Relaxed structures from a DFT study of these cases:
- a layer of atomic F on the Al-terminated RuAl(100) surface; 9.8 F atoms/nm²
- subsurface interstitial F under the Al-terminated RuAl(100) surface
- inward diffusion of F at the Al-terminated RuAl(100) surface
- outward diffusion of F at the Al-terminated RuAl(100) surface
- the transition state for diffusion of F into the Al-terminated RuAl(100) surface

They can include metastable forms, forms that only their symmetry keeps from distorting, and reference structures, such as a clean host or a free molecule. Many lattices were held, and may come from another functional. Learned potentials proposed many of the starting structures, and made any amorphous part.

A slab (40 Al, 7 F and 32 Ru atoms), relaxed in rev-vdW-DF2 with the first 24 atoms held:
79
Lattice="8.4615 0 0 0 8.4615 0 0 0 25.5" pbc="T T F"
Al 0 0 5.5
Al 4.231 0 5.5
Al 2.115 2.115 5.5
Al 6.346 2.115 5.5
Al 0 4.231 5.5
Al 4.231 4.231 5.5
Al 2.115 6.346 5.5
Al 6.346 6.346 5.5
Ru 2.115 0 6.996
Ru 6.346 0 6.996
Ru 0 2.115 6.996
Ru 4.231 2.115 6.996
Ru 2.115 4.231 6.996
Ru 6.346 4.231 6.996
Ru 0 6.346 6.996
Ru 4.231 6.346 6.996
Al 0 0 8.492
Al 4.231 0 8.492
Al 2.115 2.115 8.492
Al 6.346 2.115 8.492
Al 0 4.231 8.492
Al 4.231 4.231 8.492
Al 2.115 6.346 8.492
Al 6.346 6.346 8.492
Ru 2.116 0.002 9.989
Ru 0.002 2.115 9.989
Ru 4.229 2.115 9.989
Ru 2.116 4.229 9.989
Ru 6.346 4.232 9.984
Ru -0.001 6.346 9.984
Ru 4.232 6.346 9.984
Ru 6.346 8.461 9.984
Al 2.116 2.115 11.479
Al 6.347 2.115 11.469
Al 0 4.231 11.472
Al 4.232 4.231 11.472
Al 2.116 6.346 11.469
Al 6.347 6.346 11.475
Al 0 8.461 11.472
Al 4.232 8.461 11.472
Ru 6.347 -0.001 12.96
Ru 4.248 2.115 12.956
Ru 8.445 2.115 12.956
Ru 2.116 4.247 12.956
Ru 6.347 4.23 12.96
Ru 0.001 6.346 12.96
Ru 4.232 6.346 12.96
Ru 2.116 8.444 12.956
Al 2.117 2.115 14.366
Al 4.262 4.26 14.448
Al 8.432 4.26 14.448
Al 4.262 8.431 14.448
Al 8.432 8.431 14.447
Al 6.347 2.115 14.492
Al 2.116 6.346 14.491
Al 6.347 6.346 14.489
Ru 2.117 0.069 15.894
Ru 0.071 2.114 15.894
Ru 4.162 2.115 15.895
Ru 2.117 4.161 15.894
Ru 6.347 4.232 16.038
Ru 0 6.345 16.038
Ru 4.234 6.345 16.038
Ru 6.347 8.459 16.038
Al 0.037 0.035 17.364
Al 4.196 0.035 17.365
Al 6.348 2.115 17.387
Al 0.037 4.194 17.364
Al 4.196 4.194 17.364
Al 2.117 6.346 17.387
Al 6.347 6.345 17.516
Al 2.118 2.115 18.046
F 0.849 0.848 18.782
F 3.385 0.848 18.783
F 0.849 3.382 18.783
F 3.386 3.382 18.784
F 6.348 2.115 19.081
F 2.117 6.347 19.08
F 6.347 6.345 19.209

A slab (40 Al, 7 F and 32 Ru atoms), relaxed in rev-vdW-DF2 with the first 24 atoms held:
79
Lattice="8.4615 0 0 0 8.4615 0 0 0 25.5" pbc="T T F"
Al 0 0 5.5
Al 4.231 0 5.5
Al 2.115 2.115 5.5
Al 6.346 2.115 5.5
Al 0 4.231 5.5
Al 4.231 4.231 5.5
Al 2.115 6.346 5.5
Al 6.346 6.346 5.5
Ru 2.115 0 6.996
Ru 6.346 0 6.996
Ru 0 2.115 6.996
Ru 4.231 2.115 6.996
Ru 2.115 4.231 6.996
Ru 6.346 4.231 6.996
Ru 0 6.346 6.996
Ru 4.231 6.346 6.996
Al 0 0 8.492
Al 4.231 0 8.492
Al 2.115 2.115 8.492
Al 6.346 2.115 8.492
Al 0 4.231 8.492
Al 4.231 4.231 8.492
Al 2.115 6.346 8.492
Al 6.346 6.346 8.492
Ru 2.117 0 9.985
Ru 6.346 0 9.989
Ru 0 2.117 9.989
Ru 4.232 2.114 9.99
Ru 2.115 4.231 9.987
Ru 6.346 4.229 9.985
Ru 4.23 6.346 9.989
Ru 8.46 6.347 9.984
Al 0.003 0.004 11.473
Al 2.116 2.118 11.474
Al 6.349 2.113 11.476
Al 0 4.236 11.477
Al 4.228 4.23 11.474
Al 2.111 6.346 11.477
Al 6.342 6.343 11.473
Al 4.233 8.459 11.476
Ru 2.118 0.002 12.955
Ru 0.009 2.123 12.961
Ru 4.228 2.118 12.958
Ru 2.114 4.233 12.964
Ru 6.345 4.228 12.955
Ru 4.224 6.337 12.961
Ru 8.453 6.355 12.962
Ru 6.354 8.454 12.955
Al 6.35 2.131 14.426
Al 4.215 8.458 14.425
Al 0.067 0.003 14.461
Al 2.124 2.12 14.472
Al 4.226 4.222 14.472
Al 8.46 4.281 14.472
Al 2.066 6.348 14.472
Al 6.344 6.279 14.461
Ru 6.359 8.449 15.825
Ru 4.25 2.096 15.924
Ru 8.455 2.165 15.914
Ru 4.182 6.353 15.914
Ru 2.197 0.002 16.034
Ru 6.345 4.149 16.035
Ru 2.108 4.239 16.021
Ru 8.425 6.383 16.054
Al 0.016 0.07 17.341
Al 6.277 6.33 17.342
Al 2.114 2.125 17.422
Al 4.221 4.232 17.422
Al 6.406 1.949 17.527
Al 8.455 4.266 17.483
Al 2.081 6.354 17.483
Al 4.397 8.401 17.527
F 7.626 0.949 18.693
F 5.071 1.275 18.653
F 5.398 7.182 18.694
F 2.115 1.885 19.088
F 4.459 4.23 19.089
F 8.198 4.16 19.148
F 2.193 6.615 19.146

A slab (40 Al, 7 F and 32 Ru atoms), relaxed in rev-vdW-DF2 with the first 24 atoms held:
79
Lattice="8.4615 0 0 0 8.4615 0 0 0 25.5" pbc="T T F"
Al 0 0 5.5
Al 4.231 0 5.5
Al 2.115 2.115 5.5
Al 6.346 2.115 5.5
Al 0 4.231 5.5
Al 4.231 4.231 5.5
Al 2.115 6.346 5.5
Al 6.346 6.346 5.5
Ru 2.115 0 6.996
Ru 6.346 0 6.996
Ru 0 2.115 6.996
Ru 4.231 2.115 6.996
Ru 2.115 4.231 6.996
Ru 6.346 4.231 6.996
Ru 0 6.346 6.996
Ru 4.231 6.346 6.996
Al 0 0 8.492
Al 4.231 0 8.492
Al 2.115 2.115 8.492
Al 6.346 2.115 8.492
Al 0 4.231 8.492
Al 4.231 4.231 8.492
Al 2.115 6.346 8.492
Al 6.346 6.346 8.492
Ru 2.114 0.003 9.988
Ru 0.002 2.114 9.988
Ru 4.229 2.117 9.988
Ru 2.117 4.23 9.988
Ru 6.347 4.232 9.985
Ru 4.231 6.347 9.985
Ru 8.46 6.346 9.986
Ru 6.345 8.46 9.986
Al 4.225 0.001 11.472
Al 2.116 2.116 11.478
Al 6.35 2.115 11.47
Al 0 4.226 11.472
Al 4.237 4.237 11.474
Al 6.344 6.345 11.478
Al 2.114 6.352 11.47
Al 8.456 8.457 11.476
Ru 4.248 2.12 12.95
Ru 2.119 4.25 12.949
Ru 8.454 2.108 12.961
Ru 6.352 4.228 12.962
Ru 8.459 6.336 12.961
Ru 4.227 6.353 12.962
Ru 2.107 8.455 12.961
Ru 6.334 8.461 12.961
Al 2.13 2.134 14.386
Al 4.269 4.268 14.444
Al 6.371 2.11 14.485
Al 8.451 4.223 14.455
Al 6.343 6.348 14.484
Al 2.107 6.375 14.486
Al 8.407 8.409 14.45
Al 4.222 8.451 14.455
Ru 2.047 0.094 15.933
Ru 0.086 2.049 15.932
Ru 4.209 2.132 15.888
Ru 2.131 4.213 15.886
Ru 6.307 0 16.034
Ru 6.371 4.23 16.016
Ru 8.454 6.309 16.032
Ru 4.225 6.372 16.017
Al 4.248 4.249 17.347
Al 4.134 0.07 17.371
Al 6.358 2.114 17.402
Al 0.07 4.136 17.37
Al 2.11 6.362 17.398
Al 6.332 6.34 17.498
Al 8.418 8.418 17.458
Al 2.29 2.293 17.81
F 3.188 0.918 18.741
F 0.911 3.187 18.739
F 3.477 3.487 18.775
F 0.257 0.258 19.086
F 6.247 2.229 19.081
F 2.212 6.236 19.078
F 6.235 6.233 19.18

A slab (40 Al, 7 F and 32 Ru atoms), relaxed in rev-vdW-DF2 with the first 24 atoms held:
79
Lattice="8.4615 0 0 0 8.4615 0 0 0 25.5" pbc="T T F"
Al 0 0 5.5
Al 4.231 0 5.5
Al 2.115 2.115 5.5
Al 6.346 2.115 5.5
Al 0 4.231 5.5
Al 4.231 4.231 5.5
Al 2.115 6.346 5.5
Al 6.346 6.346 5.5
Ru 2.115 0 6.996
Ru 6.346 0 6.996
Ru 0 2.115 6.996
Ru 4.231 2.115 6.996
Ru 2.115 4.231 6.996
Ru 6.346 4.231 6.996
Ru 0 6.346 6.996
Ru 4.231 6.346 6.996
Al 0 0 8.492
Al 4.231 0 8.492
Al 2.115 2.115 8.492
Al 6.346 2.115 8.492
Al 0 4.231 8.492
Al 4.231 4.231 8.492
Al 2.115 6.346 8.492
Al 6.346 6.346 8.492
Ru 2.118 0.002 9.987
Ru 0.002 2.117 9.988
Ru 4.229 2.113 9.987
Ru 2.114 4.229 9.988
Ru 6.347 4.233 9.983
Ru 4.232 6.345 9.985
Ru 8.459 6.345 9.983
Ru 6.347 8.461 9.985
Al 2.114 2.117 11.477
Al 6.343 2.12 11.466
Al 4.232 4.224 11.467
Al 8.459 4.234 11.475
Al 2.111 6.349 11.466
Al 6.345 6.347 11.474
Al 0.007 8.461 11.467
Al 4.238 8.455 11.473
Ru 6.367 0.005 12.954
Ru 4.245 2.112 12.956
Ru 8.439 2.116 12.953
Ru 6.342 4.235 12.967
Ru 2.115 4.253 12.953
Ru 4.226 6.326 12.954
Ru 8.457 6.35 12.967
Ru 2.119 8.447 12.956
Al 2.102 2.128 14.352
Al 4.281 8.411 14.399
Al 6.332 2.153 14.488
Al 4.261 4.208 14.463
Al 8.423 4.27 14.457
Al 6.344 6.348 14.481
Al 2.078 6.36 14.488
Al 0.023 8.431 14.462
Ru 2.229 0.113 15.943
Ru 4.118 2.002 15.943
Ru 0.055 2.119 15.89
Ru 2.112 4.176 15.89
Ru 6.357 0.043 15.963
Ru 4.188 6.335 15.964
Ru 6.337 4.256 16.088
Ru 8.437 6.355 16.088
Al 0.076 0.058 17.332
Al 4.173 4.155 17.333
Al 6.344 2.124 17.384
Al 0.049 4.182 17.37
Al 2.107 6.348 17.384
Al 6.281 6.412 17.41
Al 4.344 8.349 17.601
Al 2.13 2.099 18.063
F 0.851 0.844 18.795
F 3.394 0.837 18.84
F 0.85 3.379 18.803
F 3.386 3.378 18.794
F 5.418 7.276 18.816
F 6.321 2.013 19.079
F 2.218 6.37 19.079

A slab (40 Al, 7 F and 32 Ru atoms), relaxed in rev-vdW-DF2 with the first 24 atoms held:
79
Lattice="8.4615 0 0 0 8.4615 0 0 0 25.5" pbc="T T F"
Al 0 0 5.5
Al 4.231 0 5.5
Al 2.115 2.115 5.5
Al 6.346 2.115 5.5
Al 0 4.231 5.5
Al 4.231 4.231 5.5
Al 2.115 6.346 5.5
Al 6.346 6.346 5.5
Ru 2.115 0 6.996
Ru 6.346 0 6.996
Ru 0 2.115 6.996
Ru 4.231 2.115 6.996
Ru 2.115 4.231 6.996
Ru 6.346 4.231 6.996
Ru 0 6.346 6.996
Ru 4.231 6.346 6.996
Al 0 0 8.492
Al 4.231 0 8.492
Al 2.115 2.115 8.492
Al 6.346 2.115 8.492
Al 0 4.231 8.492
Al 4.231 4.231 8.492
Al 2.115 6.346 8.492
Al 6.346 6.346 8.492
Ru 2.116 0.003 9.981
Ru 0.003 2.116 9.981
Ru 4.227 2.119 9.984
Ru 2.119 4.227 9.984
Ru 6.343 4.232 9.981
Ru 4.232 6.343 9.981
Ru 8.46 6.345 9.983
Ru 6.345 8.46 9.983
Al 0.012 0.011 11.463
Al 4.23 0.014 11.451
Al 2.125 2.125 11.483
Al 6.328 2.12 11.453
Al 0.014 4.229 11.453
Al 4.224 4.224 11.483
Al 2.121 6.328 11.454
Al 6.331 6.33 11.475
Ru 6.325 0.02 12.913
Ru 8.445 2.15 12.936
Ru 0.021 6.324 12.918
Ru 2.152 8.446 12.935
Ru 4.237 2.117 12.998
Ru 2.117 4.236 12.998
Ru 6.352 4.197 12.959
Ru 4.2 6.353 12.961
Al 0.135 0.129 14.315
Al 6.191 6.185 14.389
Al 2.116 2.117 14.469
Al 6.376 2.13 14.518
Al 4.238 4.239 14.508
Al 8.421 4.222 14.489
Al 2.13 6.377 14.519
Al 4.22 8.423 14.488
F 7.389 7.42 15.154
Ru 2.054 0.042 16.022
Ru 0.034 2.057 16.02
Ru 4.217 2.082 15.957
Ru 2.084 4.217 15.954
Ru 6.379 4.24 16.107
Ru 4.239 6.385 16.107
Ru 6.163 0.216 16.386
Ru 0.202 6.177 16.366
Al 4.18 4.185 17.351
Al 6.327 6.328 17.425
Al 4.054 0.049 17.544
Al 0.048 4.068 17.53
Al 0.045 0.05 17.568
Al 6.354 2.255 17.641
Al 2.243 6.356 17.624
Al 2.077 2.086 18.086
F 3.395 3.401 18.786
F 0.798 0.809 19.009
F 3.329 0.908 18.966
F 0.9 3.344 18.957
F 6.384 2.469 19.323
F 2.452 6.386 19.307

A slab (40 Al, 7 F and 32 Ru atoms), relaxed in rev-vdW-DF2 with the first 24 atoms held:
79
Lattice="8.4615 0 0 0 8.4615 0 0 0 25.5" pbc="T T F"
Al 0 0 5.5
Al 4.231 0 5.5
Al 2.115 2.115 5.5
Al 6.346 2.115 5.5
Al 0 4.231 5.5
Al 4.231 4.231 5.5
Al 2.115 6.346 5.5
Al 6.346 6.346 5.5
Ru 2.115 0 6.996
Ru 6.346 0 6.996
Ru 0 2.115 6.996
Ru 4.231 2.115 6.996
Ru 2.115 4.231 6.996
Ru 6.346 4.231 6.996
Ru 0 6.346 6.996
Ru 4.231 6.346 6.996
Al 0 0 8.492
Al 4.231 0 8.492
Al 2.115 2.115 8.492
Al 6.346 2.115 8.492
Al 0 4.231 8.492
Al 4.231 4.231 8.492
Al 2.115 6.346 8.492
Al 6.346 6.346 8.492
Ru 2.113 0 9.981
Ru 6.349 0.002 9.979
Ru 4.232 2.117 9.981
Ru 8.46 2.113 9.986
Ru 2.115 4.229 9.985
Ru 6.348 4.231 9.982
Ru 0.001 6.348 9.982
Ru 4.233 6.346 9.982
Al 4.253 0.003 11.453
Al 8.445 0.008 11.48
Al 2.099 2.113 11.459
Al 6.356 2.108 11.472
Al 4.246 4.228 11.466
Al 8.459 4.222 11.462
Al 2.109 6.348 11.462
Al 6.355 6.367 11.461
Ru 4.252 2.099 12.934
Ru 2.107 4.227 12.911
Ru 4.257 6.373 12.937
Ru 2.124 8.456 12.91
Ru 8.425 2.115 13.004
Ru 6.375 4.25 12.953
Ru 8.443 6.351 12.973
Ru 6.343 8.459 13.01
Al 2.142 2.04 14.317
Al 4.403 4.147 14.372
Al 1.998 6.511 14.415
Al 4.246 0 14.507
Al 6.307 2.116 14.533
Al 8.411 4.293 14.459
Al 8.426 8.431 14.512
Al 6.362 6.337 14.55
F 3.063 5.186 15.209
Ru 0.044 2.16 15.949
Ru 2.133 0.033 15.95
Ru 4.104 2.204 15.999
Ru 6.338 0.014 16.112
Ru 6.329 4.235 16.135
Ru 1.867 3.677 16.246
Ru 0.087 6.268 16.166
Ru 4.328 6.49 16.392
Al 0.066 0.076 17.376
Al 6.305 2.114 17.439
Al 6.477 6.366 17.443
Al 4.131 0.211 17.495
Al 4.23 4.202 17.581
Al 2.119 6.439 17.616
Al 8.369 4.214 17.662
Al 2.057 2.272 18.363
F 0.798 0.926 18.856
F 3.318 0.982 18.971
F 6.327 2.092 19.146
F 0.703 3.457 19.143
F 3.377 3.518 19.071
F 1.995 6.43 19.309

A slab (40 Al, 7 F and 32 Ru atoms), relaxed in rev-vdW-DF2 with the first 24 atoms held:
79
Lattice="8.4615 0 0 0 8.4615 0 0 0 25.5" pbc="T T F"
Al 0 0 5.5
Al 4.231 0 5.5
Al 2.115 2.115 5.5
Al 6.346 2.115 5.5
Al 0 4.231 5.5
Al 4.231 4.231 5.5
Al 2.115 6.346 5.5
Al 6.346 6.346 5.5
Ru 2.115 0 6.996
Ru 6.346 0 6.996
Ru 0 2.115 6.996
Ru 4.231 2.115 6.996
Ru 2.115 4.231 6.996
Ru 6.346 4.231 6.996
Ru 0 6.346 6.996
Ru 4.231 6.346 6.996
Al 0 0 8.492
Al 4.231 0 8.492
Al 2.115 2.115 8.492
Al 6.346 2.115 8.492
Al 0 4.231 8.492
Al 4.231 4.231 8.492
Al 2.115 6.346 8.492
Al 6.346 6.346 8.492
Ru 2.117 0 10.039
Ru 0 2.117 10.039
Ru 4.21 2.123 9.961
Ru 2.124 4.21 9.962
Ru 6.334 4.245 9.993
Ru 4.245 6.334 9.993
Ru 8.452 6.366 9.963
Ru 6.365 8.452 9.963
Al 4.355 0.016 11.416
Al 6.223 2.099 11.409
Al 0.017 4.356 11.415
Al 2.1 6.225 11.41
Al 2.144 2.144 11.47
Al 4.221 4.222 11.518
Al 6.355 6.356 11.522
Al 8.436 8.435 11.464
Ru 8.173 2.397 12.863
Ru 2.395 8.176 12.864
Ru 6.392 0.038 13.03
Ru 4.204 2.076 13.006
Ru 2.075 4.204 13.006
Ru 6.358 4.223 13.017
Ru 0.037 6.392 13.03
Ru 4.224 6.357 13.017
F 1.019 1.021 13.768
Al 4.241 4.242 14.522
Al 6.302 2.09 14.632
Al 2.224 2.224 14.596
Al 8.454 4.318 14.598
Al 2.091 6.302 14.631
Al 6.351 6.351 14.553
Al 4.318 8.454 14.597
Al 8.314 8.312 14.704
Ru 4.204 2.109 16.041
Ru 2.109 4.204 16.042
Ru 2.144 0.044 16.064
Ru 0.045 2.146 16.066
Ru 6.335 4.228 16.129
Ru 4.228 6.335 16.129
Ru 6.337 0.016 16.222
Ru 0.017 6.337 16.223
Al 6.332 6.332 17.423
Al 4.166 0.034 17.507
Al 0.069 0.069 17.517
Al 6.364 2.145 17.542
Al 0.034 4.167 17.507
Al 4.177 4.177 17.465
Al 2.145 6.364 17.543
Al 2.091 2.094 18.147
F 3.393 0.844 18.943
F 0.842 3.395 18.945
F 3.374 3.375 18.898
F 0.841 0.843 18.979
F 6.36 2.221 19.239
F 2.223 6.362 19.239

A slab (40 Al, 7 F and 32 Ru atoms), relaxed in rev-vdW-DF2 with the first 24 atoms held:
79
Lattice="8.4615 0 0 0 8.4615 0 0 0 25.5" pbc="T T F"
Al 0 0 5.5
Al 4.231 0 5.5
Al 2.115 2.115 5.5
Al 6.346 2.115 5.5
Al 0 4.231 5.5
Al 4.231 4.231 5.5
Al 2.115 6.346 5.5
Al 6.346 6.346 5.5
Ru 2.115 0 6.996
Ru 6.346 0 6.996
Ru 0 2.115 6.996
Ru 4.231 2.115 6.996
Ru 2.115 4.231 6.996
Ru 6.346 4.231 6.996
Ru 0 6.346 6.996
Ru 4.231 6.346 6.996
Al 0 0 8.492
Al 4.231 0 8.492
Al 2.115 2.115 8.492
Al 6.346 2.115 8.492
Al 0 4.231 8.492
Al 4.231 4.231 8.492
Al 2.115 6.346 8.492
Al 6.346 6.346 8.492
Ru 2.115 0 9.985
Ru 0 2.115 9.985
Ru 4.228 2.115 9.98
Ru 2.115 4.228 9.98
Ru 6.344 4.235 9.98
Ru 4.235 6.344 9.98
Ru 8.458 6.349 9.982
Ru 6.348 8.458 9.982
Al 6.346 2.129 11.449
Al 2.128 6.346 11.449
Al 8.46 0 11.477
Al 2.114 2.115 11.47
Al 4.237 4.238 11.465
Al 8.444 4.234 11.457
Al 6.339 6.34 11.476
Al 4.234 8.444 11.457
Ru 4.267 2.114 12.927
Ru 8.415 2.149 12.925
Ru 2.114 4.269 12.926
Ru 2.148 8.417 12.924
Ru 6.328 0 12.955
Ru 6.33 4.239 12.996
Ru 0 6.329 12.955
Ru 4.238 6.33 12.997
Al 2.241 2.244 14.291
Al 8.281 8.283 14.409
Al 6.276 2.095 14.498
Al 4.248 4.248 14.517
Al 8.459 4.299 14.456
Al 2.095 6.278 14.5
Al 6.325 6.325 14.541
Al 4.298 8.458 14.458
F 1.049 1.047 15.105
Ru 4.098 2.074 16.008
Ru 2.075 4.099 16.006
Ru 6.372 0.046 16.137
Ru 8.245 2.359 16.122
Ru 6.348 4.194 16.117
Ru 4.196 6.346 16.119
Ru 0.046 6.37 16.137
Ru 2.359 8.246 16.128
Al 6.348 6.347 17.336
Al 4.186 4.185 17.415
Al 0.06 0.058 17.454
Al 4.286 0.066 17.573
Al 6.228 2.12 17.575
Al 0.07 4.283 17.573
Al 2.121 6.228 17.575
Al 2.233 2.224 18.169
F 0.926 0.923 18.81
F 3.447 0.897 18.976
F 0.904 3.443 18.972
F 3.48 3.476 18.955
F 6.254 2.131 19.273
F 2.13 6.249 19.272

A slab (40 Al, 7 F and 32 Ru atoms), relaxed in rev-vdW-DF2 with the first 24 atoms held:
79
Lattice="8.4615 0 0 0 8.4615 0 0 0 25.5" pbc="T T F"
Al 0 0 5.5
Al 4.231 0 5.5
Al 2.115 2.115 5.5
Al 6.346 2.115 5.5
Al 0 4.231 5.5
Al 4.231 4.231 5.5
Al 2.115 6.346 5.5
Al 6.346 6.346 5.5
Ru 2.115 0 6.996
Ru 6.346 0 6.996
Ru 0 2.115 6.996
Ru 4.231 2.115 6.996
Ru 2.115 4.231 6.996
Ru 6.346 4.231 6.996
Ru 0 6.346 6.996
Ru 4.231 6.346 6.996
Al 0 0 8.492
Al 4.231 0 8.492
Al 2.115 2.115 8.492
Al 6.346 2.115 8.492
Al 0 4.231 8.492
Al 4.231 4.231 8.492
Al 2.115 6.346 8.492
Al 6.346 6.346 8.492
Ru 2.115 0 9.988
Ru 6.345 0.001 9.986
Ru 0.003 2.116 9.986
Ru 4.231 2.116 9.989
Ru 2.115 4.228 9.986
Ru 6.346 4.23 9.985
Ru 0.001 6.347 9.985
Ru 4.23 6.347 9.986
Al 4.227 0.004 11.472
Al 8.458 0.003 11.471
Al 2.119 2.113 11.473
Al 6.353 2.119 11.473
Al 4.228 4.235 11.471
Al 8.46 4.233 11.472
Al 2.112 6.34 11.473
Al 6.346 6.346 11.469
Ru 4.254 2.122 12.953
Ru 8.455 2.119 12.957
Ru 2.113 4.238 12.957
Ru 6.343 4.24 12.968
Ru 8.452 6.35 12.968
Ru 4.233 6.353 12.964
Ru 2.108 8.438 12.953
Ru 6.339 8.46 12.964
Al 2.139 2.092 14.375
Al 6.394 2.117 14.478
Al 4.254 4.295 14.452
Al 8.421 4.272 14.457
Al 2.114 6.299 14.478
Al 6.343 6.35 14.501
Al 4.266 8.426 14.451
Al 8.398 8.439 14.452
Ru 4.28 2.14 15.834
Ru 2.091 8.413 15.834
Ru 0.062 2.121 15.901
Ru 2.11 4.168 15.901
Ru 6.33 0.021 16.088
Ru 6.335 4.218 16.081
Ru 0.013 6.358 16.081
Ru 4.21 6.363 16.088
Al 4.106 0.125 17.344
F 1.906 2.325 17.287
Al 6.336 6.356 17.308
Al 0.048 0.056 17.387
Al 6.368 2.118 17.44
Al 4.175 4.183 17.387
Al 8.458 4.235 17.418
Al 2.113 6.325 17.441
F 0.774 0.866 19.04
F 3.333 0.898 19.006
Al 2.046 2.185 18.972
F 3.365 3.457 19.041
F 6.341 2.13 19.148
F 0.74 3.492 19.096
F 2.102 6.351 19.148

A slab (40 Al, 7 F and 32 Ru atoms), relaxed in rev-vdW-DF2 with the first 24 atoms held:
79
Lattice="8.4615 0 0 0 8.4615 0 0 0 25.5" pbc="T T F"
Al 0 0 5.5
Al 4.231 0 5.5
Al 2.115 2.115 5.5
Al 6.346 2.115 5.5
Al 0 4.231 5.5
Al 4.231 4.231 5.5
Al 2.115 6.346 5.5
Al 6.346 6.346 5.5
Ru 2.115 0 6.996
Ru 6.346 0 6.996
Ru 0 2.115 6.996
Ru 4.231 2.115 6.996
Ru 2.115 4.231 6.996
Ru 6.346 4.231 6.996
Ru 0 6.346 6.996
Ru 4.231 6.346 6.996
Al 0 0 8.492
Al 4.231 0 8.492
Al 2.115 2.115 8.492
Al 6.346 2.115 8.492
Al 0 4.231 8.492
Al 4.231 4.231 8.492
Al 2.115 6.346 8.492
Al 6.346 6.346 8.492
Ru 2.115 0.001 9.989
Ru 6.346 0.001 9.985
Ru 0.002 2.116 9.988
Ru 4.229 2.116 9.989
Ru 2.115 4.229 9.988
Ru 6.346 4.231 9.985
Ru 0 6.347 9.985
Ru 4.23 6.347 9.985
Al 4.231 0 11.472
Al 8.46 0 11.472
Al 2.116 2.115 11.474
Al 6.347 2.116 11.471
Al 0 4.231 11.471
Al 4.231 4.232 11.472
Al 2.115 6.346 11.471
Al 6.345 6.347 11.471
Ru 6.345 0 12.963
Ru 4.247 2.117 12.957
Ru 8.449 2.117 12.957
Ru 2.115 4.244 12.956
Ru 6.345 4.234 12.963
Ru 4.231 6.348 12.963
Ru 8.458 6.347 12.963
Ru 2.115 8.446 12.957
Al 2.12 2.111 14.383
Al 4.271 4.278 14.449
Al 8.417 4.276 14.448
Al 8.415 8.421 14.448
Al 6.351 2.117 14.483
Al 2.114 6.342 14.483
Al 6.346 6.347 14.489
Al 4.27 8.422 14.451
Ru 2.108 0.045 15.859
Ru 0.057 2.119 15.864
Ru 4.186 2.123 15.86
Ru 2.112 4.174 15.863
Ru 6.344 0.017 16.068
Ru 6.344 4.216 16.071
Ru 0.015 6.348 16.071
Ru 4.214 6.349 16.068
Al 6.346 6.347 17.31
Al 0.089 0.096 17.362
Al 4.132 0.098 17.355
Al 6.349 2.116 17.411
Al 0.091 4.139 17.366
Al 4.135 4.142 17.362
Al 2.115 6.344 17.411
F 0.826 0.831 18.886
F 3.397 0.835 18.879
F 0.831 3.402 18.89
F 3.401 3.406 18.887
F 6.331 2.117 19.11
F 2.114 6.365 19.109
Al 2.114 2.118 19.316
F 2.126 2.103 20.974
